Computed values

Within scalar-relativistic r2SCAN, an isolated Si⁰–W⁰ atom pair (lowest-energy state found, with respect to the isolated atoms) (remark: not checked against measurements) is found to have an E_int at R = 0.6 Å of 802.9 eV, an E_int at R = 0.7 Å of 472.2 eV and an E_int at R = 0.8 Å of 293.1 eV. an isolated pair of neutral Tc and Os atoms (lowest electronic state found, relative to the separate atoms) was studied in scalar-relativistic ωB97M-V (remark: not checked against measurements), where its E_int at R = 0.8 Å equals 656.8 eV, its E_int at R = 0.9 Å equals 386.0 eV and its E_int at R = 1 Å equals 229.2 eV. an isolated Na⁰–Ir⁰ atom pair (lowest-energy state found, with respect to the isolated atoms) was studied in scalar-relativistic MP2 (remark: not checked against measurements; lacks spin-orbit coupling, which matters here), where its E_int at R = 0.9 Å equals 155.7 eV, its E_int at R = 1 Å equals 97.88 eV, its E_int at R = 1.1 Å equals 61.17 eV, its E_int at R = 1.2 Å equals 38.09 eV, its E_int at R = 1.3 Å equals 23.81 eV and its E_int at R = 1.4 Å equals 15.07 eV. an isolated La⁰–W⁰ atom pair (lowest-energy state found, with respect to the isolated atoms) was studied in scalar-relativistic CCSD(T) (remark: not checked against measurements), where its E_int at R = 0.4 Å equals 8759.1 eV, its E_int at R = 0.7 Å equals 1368.2 eV and its E_int at R = 0.8 Å equals 810.1 eV. an isolated Rh⁰–Pd⁰ atom pair (lowest-energy state found, with respect to the isolated atoms) was studied in scalar-relativistic PBE0 (remark: not checked against measurements), where its E_int at R = 1.4 Å equals 30.85 eV, its E_int at R = 1.5 Å equals 18.90 eV, its E_int at R = 1.6 Å equals 11.17 eV, its E_int at R = 1.8 Å equals 2.939 eV, its E_int at R = 2 Å equals -0.061 eV and its E_int at R = 2.2 Å equals -0.872 eV. Within scalar-relativistic r2SCAN, an isolated Ar⁰–La⁰ atom pair (lowest-energy state found, with respect to the isolated atoms) (remark: not checked against measurements; r2SCAN's free La atom has a configuration that isn't the lowest in CCSD(T)) is found to have an E_int at R = 1 Å of 178.4 eV, an E_int at R = 1.1 Å of 122.4 eV, an E_int at R = 1.2 Å of 84.35 eV, an E_int at R = 1.3 Å of 58.88 eV, an E_int at R = 1.4 Å of 41.49 eV and an E_int at R = 1.5 Å of 29.52 eV. an isolated B⁰–Co⁰ atom pair (lowest-energy state found, with respect to the isolated atoms) was studied in scalar-relativistic PBE0 (remark: not checked against measurements), where its E_int at R = 0.8 Å equals 46.30 eV, its E_int at R = 0.9 Å equals 25.04 eV, its E_int at R = 1 Å equals 13.29 eV, its E_int at R = 1.1 Å equals 6.566 eV, its E_int at R = 1.2 Å equals 2.648 eV and its E_int at R = 1.3 Å equals 0.176 eV. an isolated Co⁰–Sb⁰ atom pair (lowest-energy state found, with respect to the isolated atoms) was studied in scalar-relativistic PBE0 (remark: not checked against measurements), where its E_int at R = 2.2 Å equals -1.350 eV.